Simulation summary

We ran DFT-r2SCAN on Ti2MnB2 (space group P4/mbm) and found that its Re εr at 633 nm wavelength is 14 and its dielectric loss factor ε″ at 633 nm wavelength is 26.

We ran DFT-r2SCAN on Ga3Ag2Mg4 (space group No. 12) and found that its mean Bader effective charge QB of Mg is 1.53 e, its mean Bader effective charge QB of Ag is -1.33 e and its mean Bader effective charge QB of Ga is -1.16 e.

When Ta2CTe2 (space group No. 166) is calculated with r²SCAN+rVV10, the worst-axis resistivity scaling figure of merit ρ0 × λ is 426 ×10⁻¹⁶ Ω m².

When Li2NH14B3 (space group No. 62) is calculated with DFT-r2SCAN, the energy above hull (E_hull) is 18 meV atom⁻¹, the cohesive energy (E_coh) is 3.30 eV/atom and the calculated density is 0.79 g/cc.